Q: What does r2SCAN on r2SCAN+rVV10 geometries give for reacted SiMe3Cl (split into C3H9Si (on F) and Cl (on Zn)) on fluorinated wurtzite ZnO(10-10), with 11.9 F per nm² (coverage 0.75 per nm²) (remark: the surface is metastable, as it has a lower form; other products may be lower)?
A: The adsorbate-induced vacuum level shift relative to the adsorbate-free surface is -0.69 eV.

Q: What does r2SCAN meta-GGA give for one impact of a neutral 15 eV Ar atom on bare Cu(111) plus 9.1 Cl/nm² (normally incident, offset 0.1 Å from the centre of the widest interatomic gap at the top, straight-line path 0.09 Å from one Cu 0.5 Å below the top and 1.39 Å from a second Cu 2.5 Å below the top, T<sub>s</sub> = 0 K, at maximum projectile force) (remark: not checked against measurements; one trajectory, not a mean)?
A: The potential energy V (zero for the slab at rest with the projectile far away) is 10.26 eV.

Q: What does HSE06 on r2SCAN+rVV10 geometries give for Pca2₁ ZrO<sub>2</sub>:C (3.12% anion-site substitution, 3.12% of O sites vacant for charge compensation) (mechanically free, Zr<sub>32</sub>C<sub>2</sub>O<sub>60</sub> cell, lowest of the unconstrained pathways found for reversing the polarization of 32 formula units) (remark: not checked against measurements; its saddle is one of uniform reversal)?
A: The activation barrier for ferroelectric switching is 43.7 meV per formula unit.

Task: estimate the RPBE-D3//r2SCAN+rVV10 result for SiMe3Cl adsorbed on GaN(10-10), with one OH on each top Ga and one H on each top N (coverage 1.01 per nm², intact) (remark: not checked against measurements; at best metastable, as a reacted form is lower in r2SCAN+rVV10).
Answer: adsorption energy (negative if bound) -0.49 eV

Task: estimate the r2SCAN on r2SCAN+rVV10 geometries result for γ-InSe (R3m) doped with Cd on 2% of the In sites (3.4×10²⁰ cm⁻³) (bulk layered crystal, periodic neutral dopants, site beside 3 Se and 1 In (upper half of its layer, along z), undoped r2SCAN+rVV10 lattice, site symmetry 3m, no SOC) (remark: the same calculation in HSE06 missed its lab check; another form is close in energy, and other methods may prefer it).
Answer: calculated bandgap shift of the undoped host with the same number of holes and a uniform compensating background 0.011 eV, shift of the absorption edge to higher energy in the dopant-free host with the same number of holes in jellium 0.479 eV, Drude effective mass of the pure host with as many valence-band holes on a homogeneous negative background 0.490 m_0 and unscreened plasma energy of the undoped host at the same hole concentration with a jellium background 0.978 eV

Q: What does r2SCAN ΔSCF on r2SCAN+rVV10 geometries give for a surface N atom (bonded to H and Si, and to Sb of the adsorbate; accepting an H bond from N, donating an H bond to N; level with the adsorbate-free surface's top heavy atom) beside the adsorbed product of the step N-H* + SbCl3 → N-SbCl2* + HCl on β-Si3N4(0001) with 6.0 NH2 and 6.0 NH per nm² (coverage 0.67 per nm²) (remark: its lab check passed, but had no case like this; the product may have lower forms)?
A: The initial-state term of ΔE<sub>B</sub>(N 1s) relative to the substrate line is 1.14 eV.

Task: estimate the r2SCAN meta-GGA result for an O atom (bonded to 2 Ga and 1 Zn; 3.43 Å from the defect) at an O vacancy (charge +2; the missing O was bonded to 1 In and 2 Ga; nearest metals Ga at 2.0 Å, In at 2.6 Å, Zn at 2.8 Å, Ga at 2.8 Å and Ga at 3.2 Å) in amorphous InGaZnO<sub>4</sub> with a low mass density of 5.24 g cm⁻³ (remark: such values missed their lab check; a learned potential made the glass; includes a lasting rearrangement of the glass).
Answer: C_Q(¹⁷O) 4.89 MHz and asymmetry parameter η of the electric field gradient tensor 0.55

Q: What does RPBE//r2SCAN+rVV10 give for the reaction Si-H* + Ge(OEt)4 → Si-Ge(OEt)3* + EtOH (ligand exchange on a hydrogen-ended surface) on Si(100)-(2×1) with a monolayer of hydrogen (one H on every dimerized Si) (A<sub>cell</sub> = 1.18 nm²) (remark: not checked against measurements; crowded by its periodic images)?
A: The E<sub>act</sub> (adsorbed reactants → TS) is 1.59 eV, the ΔE<sub>TS</sub> (vs. separated reactants) is 2.05 eV, the backward activation energy from the adsorbed product complex is 1.56 eV and the overall kinetic barrier (largest E<sub>later</sub> − E<sub>earlier</sub> over all pairs of states, counting desorption) is 2.05 eV.

Q: What does LAK on r2SCAN geometries give for an O atom (bonded to 1 In and 2 Zn; to 2 In and 2 Zn without the defect; 3.64 Å from the defect) at an O vacancy holding one H (charge -1; as H on metal; the missing O was bonded to 3 In and 1 Zn; nearest metals Zn at 1.7 Å, In at 1.9 Å, In at 2.7 Å, Zn at 3.1 Å and In at 3.2 Å) in a-InGaZnO (In:Ga:Zn = 5:1:6) (remark: such values missed their lab check; a learned potential made the glass; metals trap two of the electrons, and in HSE06 such forms are almost never as stable as charge +1)?
A: The C_Q(¹⁷O) is 3.81 MHz.

Q: What does r2SCAN+rVV10 give for (2,4-dimethylpentadienyl)(ethylcyclopentadienyl)ruthenium adsorbed on bare β-Mo2N(001) (coverage 0.69 × 10¹⁴ cm⁻², molecular state) (remark: partly dissociated, with a bond stretched by over 18%; the surface is metastable, as it has a lower form)?
A: The substrate deformation energy E<sub>def</sub>,sub is 1.20 eV and the molecular deformation energy on adsorption is 7.70 eV.

Q: What does ωB97X-D3(BJ) give for the product complex of the gas-phase ligand exchange Ti(CH3)2Cp2 + AlCl3 → Ti(CH3)Cp2Cl + Al(CH3)Cl2 (singlet spin state)?
A: The ΔS with respect to the free reactants at 298 K and 1 bar is -167.6 J/(mol K) and the Hirshfeld group charge Q of the atoms originating from the first reactant is 0.22 e.

Q: What does r2SCAN on HSE06 geometries give for La on Hf's site next to La on Hf's site in monoclinic HfO2 (P21/c) (charge -1, spin 1/2, about C1 symmetry, nucleus: Hf with 7 O at 2.06 to 2.20 Å, 2.16 Å from the atom with the most spin) (remark: this charge is never the stable one)?
A: The ∫(ρ↑ − ρ↓) dV over the atom's Voronoi cell is -0.015 electrons.